First-principles data

Formula  Space group  Case  Theory  Result
tetragonal Rh$_{2}$Ta (0 0 1)  I4$_{1}$/amd  slab thickness = 6.0 Å  EV93  work function 4.16 eV
In2CuAu3Sn3  P3m1  neutral Au-on-In antisite (4-fold site), 36-atom cell, from the pure elements  PET-OMat-S (machine-learned potential)  defect formation enthalpy ΔH$_{f}$ 0.19 eV